Calculated properties

With VASP (HSE06 single points, Freysoldt), we obtain for La–VO pair (threefold O site) in polar-phase HfO₂ for Δμ(O) = −4 eV a first-electron relaxation energy of 1.11 eV, an optical ionization energy of the first trapped electron of 3.20 eV and a binding energy of 1.77 eV.